Computed values

1. Na2ScGaBr6 in #146: r²SCAN+rVV10 mean Na Bader volume 9.6 Å3, mean Sc Bader volume 10.5 Å3, mean Ga Bader volume 23.8 Å3, mean Br Bader volume 39.9 Å3